r2SCAN meta-GGA gives the V(Al)-V(O) associate in theta-aluminum(III) oxide a (0/+) level relative to the valence band maximum of 0.14 eV, a (-/0) level relative to the valence band maximum of 0.84 eV, a (2-/-) level relative to the valence band maximum of 4.37 eV and a (3-/2-) level relative to the valence band maximum of 4.83 eV.